Computed values

Within r2SCAN+rVV10, Cs6SrI8 in No. 148 is found to have an electrons per atom (filled shells, Cs 5p) of 6.0, a band centre from the valence band top (filled shells, Cs 5p) of -7.14 eV, an electrons per atom (filled shells, I 5p) of 5.8 and a band centre from the valence band top (filled shells, I 5p) of -0.69 eV.
Within r2SCAN, Am4Zr3O12 in P-1 is found to have a net magnetic moment of 0.0 μB/atom.
Within r2SCAN, HfZr2TiO in P4/mmm is found to have a cohesive energy with spin-orbit coupling of 6.10 eV/atom.
Within r2SCAN, Fr2K(CO3)2 in No. 12 is found to have a reflectance (450 nm) of 5 %, a reflectance (550 nm) of 3 %, a reflectance (633 nm) of 7 % and a reflectance (650 nm) of 8 %.
Within r2SCAN, Rh2AuAl in No. 123 is found to have an electrons per atom (filled shells, Rh 4d) of 8.5, a band centre from the Fermi level (filled shells, Rh 4d) of -2.29 eV, an electrons per atom (filled shells, Au 5d) of 9.7, a band centre from the Fermi level (filled shells, Au 5d) of -4.14 eV, an electrons per atom (filled shells, Al 3p) of 2.0 and a band centre from the Fermi level (filled shells, Al 3p) of -4.13 eV.
Ba6IrPt2Au in No. 146 was studied in r2SCAN, where its volume equals 39 Å³/atom.
Mn(C4H4N2)2(SeCN)2 in C2/m was studied in r2SCAN+rVV10, where its electron mass within layers equals 2.8 m_e, its electron density of states mass equals 4.4 m_e, its effective density of conduction states at 300 K equals 2.3e+20 per cm³, its distance to the next conduction band of its spin equals 0.17 eV, its hole mass equals 6.7 m_e and its hole mass within layers equals 35 m_e.
Na2ZnBr4 in No. 62 was studied in r2SCAN+rVV10, where its gap slope with pressure equals 31.0 meV/GPa, its calculated gap slope with log volume equals -0.55 eV, its calculated least direct gap slope with log volume equals -0.55 eV and its hydrostatic bulk modulus equals 17.8 GPa.
ZrCr3 in R-3m was studied in r2SCAN, where its states at the Fermi level equals 0.54 per eV per atom.
Within r2SCAN+rVV10, Re2O4Cl5 in No. 2 is found to have a mean Bader basin volume (Re) of 11.9 Å³, a mean Bader basin volume (O) of 16.4 Å³ and a mean Bader basin volume (Cl) of 28.7 Å³.
Within r2SCAN+U, LaFeO2(O2) in No. 2 is found to have a gap slope with pressure of 26.5 meV/GPa, a calculated gap slope with log volume of -2.93 eV, a calculated least direct gap slope with log volume of -2.84 eV, a log moment slope with log volume of 0.21 and a hydrostatic bulk modulus of 111 GPa.
Within r2SCAN, PdAgAu6 in No. 38 is found to have a mean Bader charge (Pd) of 0.08 e, a mean Bader charge (Ag) of 0.32 e and a mean Bader charge (Au) of -0.07 e.
Ba3SrMg2Si4O14 in Cm was studied in r2SCAN, where its field gradient Vzz (Sr) equals 3.83 ×10²¹ V/m², its field gradient's asymmetry (Sr) equals 0.72, its quadrupole coupling size (Sr) equals 28.2 MHz, its highest NQR line (Sr) equals 4.50 MHz, its field gradient Vzz (Mg) equals 2.00 ×10²¹ V/m² and its field gradient's asymmetry (Mg) equals 0.16.
ScMgZn4 in No. 216 was studied in r2SCAN, where its electrons per atom (filled shells, Sc 3d) equals 2.3, its band centre from the Fermi level (filled shells, Sc 3d) equals -1.73 eV, its electrons per atom (filled shells, Zn 3d) equals 10 and its band centre from the Fermi level (filled shells, Zn 3d) equals -7.75 eV.
Within r2SCAN+rVV10, C6H12O2N2 in P-1 is found to have an electrons per atom (filled shells, N 2p) of 4.2 and a band centre from the valence band top (filled shells, N 2p) of -4.72 eV.
Within r2SCAN, Mg2NiRh5B2 in No. 127 is found to have a formation energy of -0.5 eV/atom.